Simulation summary

- SnSe (tin monoselenide) (No. 186): WC (remark: doubtful: it includes the strain energy of another functional's geometry) energy relative to the I4/mmm structure 107.9 meV/atom
- Li₄Zn₃ (No. 191): rMS-RPBEl (remark: doubtful: it includes the strain energy of another functional's geometry) energy relative to the I4/mmm structure -48.00 meV/atom